DFT results

Calculations on an O atom (bonded to 2 In and 1 Ga; 2.96 Å from the defect) at an O vacancy (charge +2; the missing O was bonded to 3 Ga; nearest metals Ga at 2.1 Å, Ga at 2.5 Å, Ga at 2.8 Å, Ga at 3.1 Å and Ga at 3.2 Å) in amorphous In-Ga oxide (In:Ga = 1:5) with HSE06 on r2SCAN geometries (remark: such values missed their lab check; a learned potential made the glass; the sign means little, as η is near 1) yield a ¹⁷O C_Q of 4.69 MHz.

With harmonic transition-state theory on r2SCAN+rVV10//rev-vdW-DF2, we obtain for CH₃F* dissociation to CH₃* + F* at the (100) surface of iridium (remark: the same calculation in rev-vdW-DF2 missed its lab check on barriers) a log10(kf/s⁻¹) at 200 °C of -1.2, a log10(kf/s⁻¹) at 300 °C of 1.3, a log10(kf/s⁻¹) at 400 °C of 3.0, a base-10 logarithm of the per-site reverse rate constant in s⁻¹ at 300 °C and unit coverages of -6.7 and a log10 of the reactive sticking coefficient at 300 °C of -10.2.

With r2SCAN, we obtain for the vacancy-silicon pair (V(Ga)–Si(Ga)) in wurtzite GaN (charge -1, C1 symmetry, local vibrational mode: the 5th highest of 6 found about its light atoms, in a phonon gap) (remark: the defect has a further local mode, which wasn't calculated) a squared amplitude of the normalized mass-weighted eigenvector on a nearby N atom (smaller value of 2 such atoms) of 0.02, a fractional contribution to the mode kinetic energy from a Ga atom in the neighbourhood of the defect of 0.02 and an inclination to the c axis of the motion of the silicon atom in the defect of 69 °.

With PBE0-D3(BJ)//ωB97X-D3(BJ), we obtain for the gas-phase dissociative ionization e⁻ + Rh(NMe2)2 → Rh(NMe2) + NMe2⁺ (rearranged) + 2 e⁻ (remark: not checked against measurements) a thermodynamic energy threshold E_thr at 0 K of 8.49 eV.

Calculations on Re on Pb's site in galena (PbS) (Fm-3m) (in the growth that favours it most, with chemical potentials relative to the elements of 0 eV for Re and -0.31 eV for Pb) with r2SCAN+rVV10 with HSE06 band edges (remark: not checked against measurements) yield a defect formation energy at the valence band maximum (q = +5) of 1.37 eV, a defect formation energy at the valence band maximum (q = +2) of 1.28 eV and an E_form (EF at midgap) of 2.09 eV.

With optB88-vdW//rev-vdW-DF2, we obtain for the reaction (CH3)3CNH2* + O* → CH3C(CH2)(CH3)NH2* + OH* on Ru(0001) precovered with 9.8 O per nm² (1.02 nm² cell) (remark: the same calculation in rev-vdW-DF2 missed its lab check on clean surfaces' barriers) an activation energy relative to the separately adsorbed reactants of 1.81 eV and a transition-state destabilisation relative to the clean surface, both energies referenced to the gas (positive = less stable) of 0.91 eV.

With PBEsol on HSE06 geometries, we obtain for Ga on Si's site next to Se on Si's site in diamond cubic Si (Fd-3m) (charge 0, spin 1/2, about C3v symmetry, nucleus: Si with 3 Si at 2.34 Å and 1 Se at 2.49 Å, with the most spin, mean of 3 alike) (remark: probably depends on the cell's size; the isotropic part lacks core polarization) an isotropic ²⁹Si hyperfine parameter A_iso of -16.6 MHz and an anisotropic ²⁹Si hyperfine constant b (A∥ = a + 2b) of -9.35 MHz.

Calculations on the Hf atom at the Σ3 twist boundary on the (110) plane of bcc Mo (solute on the Mo site 1.2 Å away from the interface plane, boundary area of 0.84 nm² per solute atom) with r2SCAN (remark: this method missed its lab check) yield a segregation energy relative to a substitutional site in bulk Mo (negative = favorable segregation) of 0.14 eV.